[harmonic transition-state theory on optB88-vdW//rev-vdW-DF2] bond-breaking step that turns adsorbed CH2CHCC into adsorbed CHCHCC plus hydrogen adatom on Si/Ti-terminated Ti5Si3(0001) (remark: the same calculation in rev-vdW-DF2 missed its lab check on barriers; the program warned about an electronic state): log10 of the forward rate constant in s⁻¹ (200 °C) = 2.0, log10 of the forward rate constant in s⁻¹ (300 °C) = 3.9, log10 of the forward rate constant in s⁻¹ (400 °C) = 5.2, log10 of the backward rate constant in s⁻¹ (300 °C, per site at unit coverages) = -3.0
[r²SCAN on r²SCAN+rVV10 geometries] Ir(111) with one fcc-bound O atom per four top-layer Ir atoms (2×2 periodicity), Br atom (in Br3Ti; bonded to Ti, and to Ir of the surface; one of 2 alike) of reacted TiBr4 (split into Br3Ti (on Ir and O) and Br (on Ir)), coverage 0.98 per nm² (remark: other products may be lower): Bader charge of Br (ground state) = -0.35 e, Bader charge of Br (with the core hole, counting its charge) = 0.08 e, adsorbate's gain of Bader electrons with the core hole (which overstates the charge transfer) = 0.66, range of the initial-state Br 3d5/2 shifts over the like atoms (highest less lowest) = 0.22 eV
[DFT (r2SCAN)] Sn atom inserted into amorphous SiOCN containing 11% H, charge 0, mean over cells (remark: the glass is a bond-switching model): Bader charge of Sn (at the start of migration) = 0.99 e, net spin moment (at the start of migration) = 0.0 μB, distance from Sn to its nearest atom (at the start of migration) = 1.93 Å, strain energy of the glass (at the start of migration) = 4.39 eV
[transition-state theory on ωB97M-V//r²SCAN+rVV10] tetragonal SrTiO3(001) (clean, SrO-terminated), etch step CF3I(g) → CF3 (on 1 O and 2 Sr) + I (on 2 Sr), with the surface's Ti-O, Sr-O and Sr-O parted (CF3I breaking its C-I bond), 1.21 nm² cell (remark: not checked against measurements): log10 of the rate of crossing the barrier in s⁻¹ (from the gas at 1 Torr, per free site, 250 °C) = -9.8, log10 of the rate of crossing the barrier in s⁻¹ (from the gas at 1 Torr, per free site, 600 °C) = -5.0, log10 of the rate constant of crossing the barrier in s⁻¹ (from the adsorbed state, 25 °C) = -19.9, log10 of the rate constant of crossing the barrier in s⁻¹ (from the adsorbed state, 250 °C) = -5.8, log10 of the rate constant of crossing the barrier in s⁻¹ (from the adsorbed state, 600 °C) = 1.7
[r²SCAN+rVV10] otherwise clean Si(111)-2×2 with adatoms, band of the bend of GeH bonded to three Si (2 modes per cell) at the reacting site before the step Cl* + H* → HCl(g) (at an adatom and the nearest rest atom (Si-Cl and Ge-H)), 1.5 nm² cell: harmonic wavenumber (intensity-weighted mean) = 580 cm-1, harmonic wavenumber with D in place of H = 413 cm-1
[LDA on rescaled PBEsol geometries] Rh (space group Fm-3m), solute Mo on the (111) surface, unreconstructed, with the B step (close-packed, with a triangular microfacet), on the vicinal (332) surface with terraces 12.3 Å wide, one Mo per 8.0 Å of step, with Mo in place of a top-layer Rh atom in the terrace's middle: magnetic moment of Mo = 0.0 μB
[r²SCAN+rVV10] bare bixbyite Y2O3(111), reaction Y* + 3 CH3SH(g) → Y vacancy holding 3 H + Y(SCH3)3(g) at a top Y atom (originally bonded to 5 O), 1.94 nm² cell (remark: this method missed its lab check on which materials etch): overall reaction energy per atom removed = 2.42 eV
[hybrid DFT (HSE06)] m-ZrO2, Ta substitutional on Zr, charge 0, spin 1/2, about C1 symmetry, nucleus: Ta with 7 O at 2.01 to 2.23 Å, part of the defect and with the most spin (remark: transition-metal guests' couplings missed their lab check; much of the isotropic part may be the PAW potential's error; the PAW potential made test molecules' isotropic parts too large; the orbital term is left out, and may be large; the isotropic part lacks core polarization; in a test radical the isotropic part was over 25% off the all-electron value): isotropic ¹⁸¹Ta hyperfine coupling a = -445 MHz
[harmonic transition-state theory on rev-vdW-DF2] the reaction SiH3Cl* → SiH2Cl* + H* on Co/Si-terminated CoSi(100) precovered with 3.2 Me-amd per nm², 1.56 nm² cell, Me-amd: N,N'-dimethylacetamidinate (remark: this method missed its lab check on clean surfaces' barriers; the layer rearranges into a lower form than its reference; the layer has a lower arrangement that the search missed; the surface itself rearranges; the layer rearranges into a higher form than its reference, and a lower one may exist): log10 of the backward rate constant in s⁻¹ (300 °C, per site at unit coverages) = 6.4
[r²SCAN ΔSCF on r²SCAN+rVV10 geometries] α-cristobalite SiO2(101) slab with single (Q3) silanols at a coverage of 4.9 nm⁻², O atom (in C10H10O3Sc; bonded to 2 O) of the adsorbed product of the step O-Sc(C5H5)2* + O3 → O-Sc(C5H5)(C5H5O3)* (earlier: ScCp3 binds at O-H and loses Cp as CpH), coverage 0.61 per nm² (remark: not checked against measurements; the product may have lower forms): initial-state part of the O 1s shift (relative to O bonded to 2 O in gaseous O3) = -4.82 eV
[r²SCAN+rVV10] β-Si3N4(0001) with 6.0 NH2/nm² and 6.0 NH/nm², band of the rock of CH3 bonded to Si (mixed with the Si-N stretch of NH2 bonded to Si; the highest in wavenumber of 3 such; 3 modes per cell) at the reacting site after the step N-H* + SiMe3Cl → N-SiMe3* + HCl, 1.5 nm² cell (remark: not checked against measurements; the product may have lower forms): infrared intensity (per cell, field normal to the surface) = 42 km/mol
[rev-vdW-DF2] bare rutile SnO2(110), ordered monolayer of the carboxylic acid C12H24O2 (R-COOH → RCOO* + H*, R = undecyl, H* on a surface anion), 4.66 molecules per nm², 2 per cell (remark: this kind of calculation missed its lab check; sensitive to the slab's thickness; such changes were mostly too negative; not every molecule is bonded to the surface; protons moved, so the layer isn't quite the equation's product): change in work function on coating (the step in the vacuum level, with no band bending) = -2.08 eV